Computed values

compound; symmetry; system; theory; remark; log10 P (permeability in atoms/m/s, T = 100 °C); log10 P (permeability in atoms/m/s, T = 400 °C); log10 P (permeability in atoms/m/s, T = 800 °C)
W; Pm-3n; interstitial P (P_i) diffusion, P_P2 = 1 bar, hypothetical dilute solution with compound formation suppressed; r2SCAN + harmonic transition-state theory; not checked against measurements; -29.5; -8.5; 1.3
Mo3Al; Pm-3n; Ar migration by the interstitial mechanism, under 1 bar of Ar, as if the solution stayed dilute and no compound formed; RPBE + harmonic transition-state theory on rescaled r2SCAN geometries and vibrations; not checked against measurements; -160.8; -82.5; -46.2
TiAlN2; I41/amd; Cl migration by the interstitial mechanism, at rest Cl takes a site of N and pushes that atom out, in the fastest direction, within the (001) plane, under 1 bar each of HCl and H2, as if the solution stayed dilute and no compound formed; PBEsol + harmonic transition-state theory on rescaled r2SCAN geometries and vibrations; "not checked against measurements; the small cell strains the interstitial, raising its energy; the small cell strains the saddle, raising its energy; a lower path may have been missed"; -140.2; -70.4; -37.9
TaSi2; P6222; interstitial H (H_i) diffusion, fastest diffusion direction [001], 1 bar H2, dilute limit assumed, tunneling and compound formation neglected; PBEsol + harmonic transition-state theory on rescaled r2SCAN geometries and vibrations; not checked against measurements; 1.5; 9.4; 13.2
Ta2C; P-3m1; interstitial O (O_i) diffusion, direction of maximum diffusivity, lying in (001), in 1 bar H2O + 1 bar H2, extrapolated from the dilute limit ignoring compound formation; RPBE + harmonic transition-state theory on rescaled r2SCAN geometries and vibrations; "not checked against measurements; one saddle of the network is mostly a move of host atoms, with an assumed prefactor"; -8.7; 4.1; 10.2
Ti5Si3; P63/mcm; interstitial He (He_i) diffusion, along the fastest direction [001], He pressure of 1 bar, assuming a dilute solution and no compound formation; r2SCAN + harmonic transition-state theory; not checked against measurements; -18.6; -2.6; 4.8
ZrB2; P6/mmm; interstitial O (O_i) diffusion, direction of highest diffusivity, in the (001) plane, exposed to O2 at 1 bar, treated as a dilute solid solution with no compound precipitation; r2SCAN + harmonic transition-state theory; not checked against measurements; -15.0; -0.6; 6.2
AlIr; Pm-3m; interstitial He (He_i) diffusion, He partial pressure 1 bar, ideal dilute solution model, compounds not considered; RPBE + harmonic transition-state theory on rescaled r2SCAN geometries and vibrations; "not checked against measurements; the real crystal is probably full of vacancies, unlike this ideal one"; -72.8; -32.8; -14.3
HfC; Fm-3m; F migration by the interstitial mechanism, at rest F takes a site of C and pushes that atom out, under 1 bar of F2, as if the solution stayed dilute and no compound formed; PBEsol + harmonic transition-state theory on rescaled r2SCAN geometries and vibrations; "not checked against measurements; reaching this path from the most stable site may cost more"; -25.7; -6.1; 3.0
molybdenum; No. 229; iodine diffusing interstitially, under 1 bar of I2, as if the solution stayed dilute and no compound formed; PBEsol + harmonic transition-state theory on rescaled r2SCAN geometries and vibrations; "not checked against measurements; the small cell strains the interstitial, raising its energy; the small cell strains the saddle, raising its energy"; -130.8; -65.1; -34.6
NbAl3; I4/mmm; S migration by the interstitial mechanism, in the fastest direction, nearly isotropic, under 1 bar each of H2S and H2, as if the solution stayed dilute and no compound formed; r2SCAN + harmonic transition-state theory; "not checked against measurements; reaching this path from the most stable site may cost more"; -49.2; -18.4; -3.9
TaB2; P6/mmm; interstitial O (O_i) diffusion, direction of maximum diffusivity, lying in (001), in 1 bar H2O + 1 bar H2, extrapolated from the dilute limit ignoring compound formation; r2SCAN+rVV10 + harmonic transition-state theory on rescaled r2SCAN geometries and vibrations; "not checked against measurements; the real crystal is probably full of vacancies, unlike this ideal one; a lower path may have been missed"; -42.7; -14.8; -1.7
VC; Fm-3m; interstitial F (F_i) diffusion, F_C at rest (C ejected), p(HF) = p(H2) = 1 bar, infinite dilution, compound formation suppressed; r2SCAN + harmonic transition-state theory; "not checked against measurements; run without spin, though r2SCAN would give the crystal moments; the small cell strains the saddle, raising its energy; a lower path may have been missed"; -71.4; -31.1; -12.3
CoSi2; Fm-3m; P migration by the interstitial mechanism, at rest P takes a site of Co and pushes that atom out, under 1 bar each of PH3 and H2, as if the solution stayed dilute and no compound formed; r2SCAN+rVV10 + harmonic transition-state theory on rescaled r2SCAN geometries and vibrations; "not checked against measurements; reaching this path from the most stable site may cost more"; -27.3; -4.7; 6.0
TaN; P-62m; interstitial Ar (Ar_i) diffusion, fast direction [001], Ar kicking out N, p_Ar = 1 bar, dilute-solution limit without compound formation; PBEsol + harmonic transition-state theory on rescaled r2SCAN geometries and vibrations; "not checked against measurements; the small cell strains the interstitial, raising its energy; the small cell strains the saddle, raising its energy; one saddle of the network is mostly a move of host atoms, with an assumed prefactor; a lower path may have been missed"; -198.7; -103.2; -58.9
W2C; P-31m; interstitial F (F_i) diffusion, direction of highest diffusivity, in the (001) plane, exposed to F2 at 1 bar, treated as a dilute solid solution with no compound precipitation; PBEsol + harmonic transition-state theory on rescaled r2SCAN geometries and vibrations; "not checked against measurements; reaching this path from the most stable site may cost more"; -2.1; 6.9; 11.1